Computed values

With HSE06, we obtain for a Ti interstitial in rutile SnO2 (remark: this charge state isn't settled) a distance from the Ti atom to its nearest neighbour, O (charge +4) of 1.87 Å and a distance from the Ti atom to its nearest neighbour, O (charge +3) of 1.90 Å.
With transition-state theory on r2SCAN+rVV10, we obtain for one NH3 molecule in amorphous SiCN:H dielectric whose H atomic fraction is 21% (represented by Si46N32C26H28) (passing through a ring of 11 Si, 5 C and 6 N at one periodic cell's bottleneck, centred 1.79 Å from the nearest atom of the undisturbed structure, closest contact 1.85 Å between H of the gas and N of the glass) (remark: not checked against measurements; the glass is a bond-switching model; may hold only below about 10^0 Pa; for the intact gas, which may also react with the glass; uncertain by an order of magnitude or more; a real film may be far more permeable) a log10 of the permeability in mol/(m s Pa) (that cell's, dilute gas, 25 °C) of -23.4.